Simulation summary

We ran DFT-r2SCAN on a TKPP(10-10) slab (P63/mmc, #194) (a half layer of K termination above 4 O, from the bulk band edges) and found that its VBM depth below vacuum is 4.3 eV.
When a P atom occupying a Si lattice site in BaSi7N10 (Pc, #7) (Wyckoff 2a (0.42, 0.03, 0.34), at the chemical potential limit that most favors the defect) is calculated with r²SCAN with HSE06 band edges, the formation energy at the VBM for charge state +1 is -2.02 eV, the formation energy at the VBM for charge state 0 is 2.28 eV and the formation energy at the VBM for charge state -1 is 5.52 eV.
When a missing Ba atom in ordered BaSe0.25S0.75 (Cmmm, #65) (4j site at (0, 0.25, 0.5)) is calculated with r²SCAN+rVV10 with HSE06 band edges (remark: further charges may be stable), the emission linewidth at 300 K for electron capture by the -1 charge state is 0.36 eV.
When the (11-26) surface of MgTi2(PO4)3 (R-3c) (ending in O (out of 4 O) over 2 O, O (out of P2O), 2 Ti, PO3, half a plane of Mg, 2 P (out of P2O), 3 O (out of 4 O) and O, from the bulk band edges) is calculated with DFT-HSE06, the electron affinity χ is 4.9 eV.
When a N atom occupying a Se lattice site in Cu2InBSe4 (I-4, #82) (defect formation energy minimized over growth conditions) is calculated with r²SCAN with HSE06 band edges, the formation energy at the VBM for charge state 0 is 3.99 eV and the formation energy at the VBM for charge state -1 is 4.07 eV.
When Zn on Si's site in α-quartz SiO2 (P3221) is calculated with DFT-HSE06, the (-1/-2) charge transition level above the VBM is 3.26 eV and the (-1/-2) charge transition level below the CBM is 4.54 eV.
When Sn2Cl3F (C2/m, #12) is calculated with r²SCAN+rVV10, the Sn–F nearest-neighbor distance is 2.31 Å and the Sn–Cl nearest-neighbor distance is 2.58 Å.
We ran r²SCAN+rVV10 on a germanium(II) telluride(1 0 0) slab (Pnma, #62) (Ge termination above Te) and found that its surface energy γ is 0.2 J m⁻².
When B and Zn on each other's sites in Zn4B6O13 (I-43m) (charge: 0) is calculated with DFT-r2SCAN (remark: ends as another defect, in which an exchanged atom lies far from the site that it was given), the energy cost of swapping two nearby atoms is 3.36 eV.
When a missing Sn atom in Li2SnSe3 (Cc, #9) (defect formation energy minimized over growth conditions) is calculated with r²SCAN+rVV10 with HSE06 band edges, the midgap formation energy is 1.78 eV.
When a cubic dirubidium sulfide(3 3 1) slab (Rb termination above S) is calculated with r²SCAN+rVV10, the surface energy γ is 0.3 J m⁻².
When a pyrochlore iridate Y2Ir2O7(1 1 0) slab (a half layer of O termination above YIr) is calculated with DFT-r2SCAN, the workfunction is 3.4 eV.
We ran DFT-HSE06 on the complex formed by an Y atom occupying an Al lattice site and a Mg atom occupying an Al lattice site in alpha-aluminium oxide (R-3c, #167) and found that its binding energy (Mg(Al)⁺¹ + Y(Al)⁺¹ → (Mg(Al)-Y(Al))⁺², energy released on pairing) is 0.22 eV, its binding energy (Mg(Al)⁰ + Y(Al)⁺¹ → (Mg(Al)-Y(Al))⁺¹, energy released on pairing) is 0.41 eV, its binding energy (Mg(Al)⁰ + Y(Al)⁰ → (Mg(Al)-Y(Al))⁰, energy released on pairing) is 0.42 eV and its binding energy (Mg(Al)⁻¹ + Y(Al)⁰ → (Mg(Al)-Y(Al))⁻¹, energy released on pairing) is 0.02 eV.
When a LaInF6(2 1 0) slab (Fm-3m, #225) (F termination above F, F, LaInF2 and F) is calculated with DFT-r2SCAN, the shift of the outer F atoms toward the vacuum, relative to the slab midplane is 0.07 Å.
When a missing Ge atom in chalcopyrite magnesium germanium diphosphide is calculated with r²SCAN with HSE06 band edges (remark: further charges may be stable), the (+2/+1) charge transition level above the VBM is 0.47 eV, the (+2/+1) charge transition level below the CBM is 1.64 eV, the (+1/0) charge transition level above the VBM is 0.60 eV, the (+1/0) charge transition level below the CBM is 1.50 eV, the (0/-2) charge transition level above the VBM is 1.87 eV and the (0/-2) charge transition level below the CBM is 0.24 eV.
We ran r²SCAN+U on a CsFe3(SeO3)2F6(0001) slab (P-3m1, #164) (a half layer of Cs termination above 3 O) and found that its local moment on the iron atoms nearest the surface is 4.00 Bohr magnetons.